formula & case & functional & remark & energy relative to the preferred form with site symmetry m [eV] & average bond length around P [Å] & minimum nearest-neighbour distance of P [Å] & maximum P–ligand bond length [Å] & displacement of the P atom from its ideal lattice site [Å] \\
\hline
β-phase Ga$_2$O$_3$ (C2/m) at a doping level of 3.2×10²¹ cm⁻³ (P substituting for 8.33% of the Ga atoms) & periodic array of neutral dopants, site beside 4 O, at the undoped r2SCAN lattice, second-lowest competing form, site symmetry m & DFT-r2SCAN & not checked against measurements & 1.11 & 1.560 & 1.552 & 1.566 & 0.04 \\